## the reaction Ru(C6H6)* + O* → Ru(cyclo[CCHCHCHCHCH])* + OH* on Ru(10-11)
r2SCAN+rVV10//rev-vdW-DF2 results
remark: this method puts whole depositions too far uphill
reaction energy (each species adsorbed separately): 0.22 eV

## reaction Mo(cyclo[CCHCHCHCH])(Cp)* → Mo(Cp)* + cyclo[CCHCHCHCH]* on Mo(110)
RPBE//rev-vdW-DF2 results
remark: this method puts whole depositions too far uphill
reaction energy (each species adsorbed separately): 0.54 eV

## Si(100)-(2×1), with one H on each dimer atom, reaction Si-H* + HfCp(NMe2)3 → Si-Hf(C5H5)(NMe2)2* + HNMe2 (HfCp(NMe2)3 = (cyclopentadienyl)tris(dimethylamido)hafnium), 1.18 nm² cell
ωB97M-V//r2SCAN+rVV10 results
remark: not checked against measurements
reaction energy (from the separated reactants to the adsorbed products): -0.79 eV
reaction energy (from the separated reactants to the separated products): -0.28 eV
desorption energy of the gaseous product: 0.51 eV

## reaction Rh(C2H4)(Cp)* → Rh(Cp)* + C2H4* on Rh(111)
r2SCAN+rVV10//rev-vdW-DF2 results
remark: this method puts whole depositions too far uphill; the slab's lower magnetic state isn't used
reaction energy (each species adsorbed separately): -0.01 eV

## decomposition of surface-bound CHCHCHCHC to surface-bound CCHCHCHC and hydrogen adatom on Ir(111)
RPBE//rev-vdW-DF2 results
remark: not checked against measurements
reaction energy (each species adsorbed separately): -0.25 eV

## reaction Al(iPr-amd)I* → Al(iPr-amd)* + I* on Al/Ni-terminated NiAl(110), iPr-amd: N,N'-diisopropylacetamidinate
optB88-vdW//rev-vdW-DF2 results
remark: this method puts whole depositions too far uphill; a bond is so stretched that an adsorbate may be little more than its pieces
reaction energy (each species adsorbed separately): -0.05 eV

## the reaction Mo((CH3)3CN)2(N(CH3)2)* → Mo((CH3)3CN)2* + N(CH3)2* on Si-terminated hexagonal MoSi2(10-11)
rev-vdW-DF2 results
remark: this method puts whole depositions too far uphill
reaction energy (each species adsorbed separately): -0.49 eV

## amorphous SiO2 with 4.1 OH/nm², reaction [C4H10O2Si]H* + MoO2Cl2 → [C4H10O2Si]MoO2Cl* + HCl at a full inhibitor layer of butyltrihydroxysilane (bound by Si(nBu)(OH)3 + H* → SiC4H11O2* + H2O; 2.8 per nm²), less one molecule per cell,, supercell area of 1.45 nm²
rev-vdW-DF2//r2SCAN+rVV10 results
remark: not checked against measurements; one patch of a glass that a learned potential made; the separated products may be too high; the slab has a lower form
reaction energy (from the separated reactants to the separated products): -0.13 eV

## amorphous HfO2 with 6.7 OH/nm², reaction O-H* + Hf(NMe2)4 → O-Hf(NMe2)3* + HNMe2 (Hf(NMe2)4 = tetrakis(dimethylamido)hafnium) at a full inhibitor layer of methoxytrimethylsilane (bound by SiMe3(OMe) + H* → SiC3H9* + CH4O; 2.5 per nm²), supercell area of 1.19 nm²
HSE06-D3(BJ)//r2SCAN+rVV10 results
remark: not checked against measurements; a surface atom is drawn up, over an unknown barrier; one patch of a glass that a learned potential made
reaction energy (from the separated reactants to the adsorbed products): -0.51 eV
reaction energy (from the separated reactants to the separated products): -0.20 eV

## H/GaN(0001), with the reaction site excluded from the H coverage, reaction C2H5* + H* → C2H6(g) (recombinative desorption) at two neighbouring top atoms (Ga-C2H5 and Ga-H), H adatoms at 0.75 per surface atom, 1.05 nm² cell
RPBE//r2SCAN+rVV10 results
remark: not checked against measurements
reaction energy (to the separated products): 1.18 eV
reaction energy (to the adsorbed products, before desorption): 1.49 eV
desorption energy of the gaseous product: -0.31 eV

## 2×1 reconstruction of the clean Si(001) surface, reaction H2O(g) → OH* + H* (dissociative adsorption) at the two atoms of one dimer (bare Ge and bare Ge), surface supercell of 2.36 nm²
rev-vdW-DF2//r2SCAN+rVV10 results
remark: not checked against measurements
reaction energy (from the separated reactants to the product): -0.98 eV

## reaction W(CH3)Cl4* + H* → WCl4* + CH4* on the W(110) surface
optB88-vdW//rev-vdW-DF2 results
remark: this method puts whole depositions too far uphill
reaction energy (each species adsorbed separately): 0.19 eV

## reaction cyclo[CH(SiCl3)CHCHCHCH]* → cyclo[CH(SiCl2)CHCHCHCH]* + Cl* on Si-terminated C49-TiSi2(021) (axes a < c < b)
r2SCAN+rVV10//rev-vdW-DF2 results
remark: not checked against measurements
reaction energy (each species adsorbed separately): -0.74 eV

## amorphous Si3N4, surface groups: 4.3 NH2/nm² + 4.3 NH/nm², reaction N-H* + HfCl4 → N-HfCl3* + HCl at a full inhibitor layer of pivalic acid (bound by tBuCOOH + NH2* → C5H9O2* + NH3; 3.4 per nm²), less one molecule per cell,, supercell area of 1.16 nm²
rev-vdW-DF2//r2SCAN+rVV10 results
remark: not checked against measurements; its edge-sharing tetrahedra may be unusually reactive; one patch of a glass that a learned potential made; the slab has a lower form
reaction energy (from the separated reactants to the separated products): 0.64 eV

## reaction NH3(a) → NH2(a) + H(a) on Al-terminated γ-TiAl(110)
rev-vdW-DF2 results
remark: not checked against measurements
reaction energy (each species adsorbed separately): -0.70 eV

## CH3OH* → CH3O* + H* on N/Ti-terminated TiN(100)
optB88-vdW//rev-vdW-DF2 results
remark: not checked against measurements
reaction energy (each species adsorbed separately): -0.35 eV

## surface step TaHCl4* + H* ⟶ TaCl4* + H2* on Al3Ta(110) terminated by Al
rev-vdW-DF2 results
remark: this method puts whole depositions too far uphill; the program warned about an electronic state
reaction energy (each species adsorbed separately): -0.27 eV

## bare Cu(111) slab, reaction AlMe2(OiPr) → C5H12AlO* + H* (by C-H scission; AlMe2(OiPr) = isopropoxodimethylaluminium) at a full inhibitor layer of butanethiol (bound by BuSH → C4H9S* + ½ H2; 6.1 per nm²), less one molecule per cell,, supercell area of 1.48 nm²
optB88-vdW//r2SCAN+rVV10 results
remark: not checked against measurements; the inhibitors move aside, over an unknown barrier
reaction energy (from the separated reactants to the adsorbed products): -0.16 eV